Calculated properties

Within LDA on r²SCAN+rVV10 geometries, a free-standing Hf₀.₅Zr₀.₅O₂ slab (parent phase: monoclinic P21/c, orientation: (-111), cation layers: 6) (Hf and Zr in alternate planes, bare, doped with 1 Y for Hf and 1 interstitial H per 44 Å² cell, dopants in the middle layers) (remark: not checked against measurements) is found to have a doping energy with bixbyite Y₂O₃ and H₂O as reservoirs and monoclinic HfO₂ as product phase of -0.230 eV per Y and a magnitude of the doping-induced change in the vacuum-level step of 0.17 eV.

a free-standing (101) film of 6 cation layers cut from tetragonal (P42/nmc) ZrO2 (indexed on a 3.6 × 3.6 × 5.2 Å cell, bare, doped with 1 Y for Zr and 1 interstitial H per 45 Å² cell, dopants in the outermost cation layer) was studied in one-shot HSE06 on r²SCAN+rVV10 orbitals and geometries (remark: not checked against measurements), where its doping energy with bixbyite Y₂O₃ and H₂O as reservoirs and monoclinic ZrO₂ as product phase equals -1.708 eV per Y.